formula & method & remark & G0W0 quasiparticle lifetime of holes 2 eV below the Fermi level [fs] & hole IMFP at 2 eV (G0W0) [nm] \\
\hline
AlB2-type ZrB$_2$ & G₀W₀@r²SCAN & a lower bound & 32.9 & 20.2 \\